Computed values

[B3LYP-D4/C-PCM] the first intermediate in the aqueous cleavage of the Si-O bond of SiF2-O in the ring SiF2O(SiH2O) (a cluster model of strained SiO2) by water, 3 further explicit waters, in pure water, associative path; at this point: adduct: length of the Si–O bond to the leaving group = 1.795 Å
[B3LYP-D4/C-PCM] the first transition state in the aqueous cleavage of the Si-O bond of Si(OSiH3)2(SiH3)-OSiH3 (a cluster model of silicon's native oxide) by F⁻, 3 further explicit waters, etchant at 1 mol/L, associative path; at this point: Si-F forms: length of the Si–O bond to the leaving group = 1.652 Å, magnitude of the imaginary wavenumber = 76 cm^-1, incipient Si–F bond length = 2.226 Å, bond angle between the attacking and departing groups = 82 °
[B3LYP-D4/C-PCM] second transition state in the aqueous cleavage of the Si-O bond of Si(CH3)3-OSiH3 (a cluster model of a low-k organosilicate) by HF2⁻, 3 further explicit waters, etchant at 1 mol/L, associative path; at this point: Si-O breaks and H transfer: length of the Si–O bond to the leaving group = 2.265 Å, magnitude of the imaginary wavenumber = 102 cm^-1
[ωB97X-D3(BJ)] the gas-phase protolysis SiH2Cl2 + HCOOH → SiHCl2OCHO + H2: Si–O internuclear separation for the new bond in the first-listed product = 1.67 Å, Mayer bond order (MBO) of the newly formed Si–O bond in the first product = 1.11, Si Hirshfeld charge (first product) = 0.41 e, d(H–H) of the new bond in the second product = 0.76 Å, bond order (Mayer) of the H-H bond created in the second product = 1.00
[B3LYP-D4/C-PCM] first transition state in the aqueous cleavage of the Si-O bond of Si(OH)2-O in the ring Si(OH)2O(SiH2O)4 (a cluster model of SiO2) by F⁻, 3 further explicit waters, etchant at 1 mol/L, associative path; at this point: Si-F forms: length of the Si–O bond to the leaving group = 1.654 Å, magnitude of the imaginary wavenumber = 132 cm^-1, incipient Si–F bond length = 2.157 Å, bond angle between the attacking and departing groups = 81 °
[B3LYP-D4/C-PCM] first intermediate in the aqueous cleavage of the Si-O bond of Si(OH)2F-OSi(OH)3 (a cluster model of SiO2) by two HF, 3 further explicit waters, etchant at 1 mol/L, its parts already together, associative path; at this point: adduct: length of the Si–O bond to the leaving group = 1.669 Å
[B3LYP-D4/C-PCM] second transition state in the aqueous cleavage of the Si-O bond of Si(OH)3-OSiH3 (a cluster model of SiO2) by water (helped by F⁻), 3 further explicit waters, etchant at 1 mol/L, associative path; at this point: Si-O breaks and H transfer: length of the Si–O bond to the leaving group = 1.952 Å, magnitude of the imaginary wavenumber = 117 cm^-1
[B3LYP-D4/C-PCM] intermediate in the aqueous cleavage of the Si-O bond of Si(CH3)(OH)2-OSiH3 (a cluster model of a low-k organosilicate) by water (helped by H3PO4), 3 further explicit waters, etchant at 1 mol/L, associative path; at this point: adduct: length of the Si–O bond to the leaving group = 1.745 Å
[ωB97X-D3(BJ)] gaseous SiF3O⁺, triplet, cation of: trifluorosiloxy radical: Si–O distance = 1.949 Å, Si–F distance (center to ligand) = 1.535 Å, F–Si–F valence angle = 118 °, θ_F-Si-O = 98 °
[B3LYP-D4/C-PCM] second transition state in the aqueous cleavage of the Si-O bond of Si(CH(CH3)2)(OH)2-OSiH3 (a cluster model of a low-k film or a silane's monolayer) by HF, 3 further explicit waters, etchant at 1 mol/L, associative path; at this point: H transfer: length of the Si–O bond to the leaving group = 1.885 Å, magnitude of the imaginary wavenumber = 552 cm^-1
[B3LYP-D4/C-PCM] second transition state in the aqueous cleavage of the Si-O bond of SiF3-OB(OH)2 (a cluster model of borosilicate glass) by acid hydrolysis with H3O⁺, 3 further explicit waters, etchant at 1 mol/L, associative path; at this point: Si-O forms: length of the Si–O bond to the leaving group = 1.640 Å, magnitude of the imaginary wavenumber = 71 cm^-1, incipient Si–O bond length = 3.091 Å, bond angle between the attacking and departing groups = 178 °
[B3LYP-D4/C-PCM] TS1 (Si(OSiH3)3-OSiH3 + HF, Si–O cleavage, SiO2 cluster model, aq.), 3 further explicit waters, etchant at 1 mol/L, associative path; at this point: Si-F forms and H transfer: length of the Si–O bond to the leaving group = 1.684 Å, magnitude of the imaginary wavenumber = 143 cm^-1, incipient Si–F bond length = 2.078 Å, bond angle between the attacking and departing groups = 179 °